Crystal, Space group, System, Functional, Remark, Q with thermal equilibrium vacancies (Ru-rich limit) [eV], Q with thermal equilibrium vacancies (Si-rich limit) [eV]
ruthenium monosilicide, Pm-3m, "vacancy-mediated migration of Sb, substitutional on the Si site, paired with a Si vacancy, chemical potentials limited by the elemental phases or spontaneous vacancy formation, competing compounds neglected", RPBE on r2SCAN geometries, the same calculation in r2SCAN missed its lab check; diffusion in real samples may be far faster, 2.03, 2.50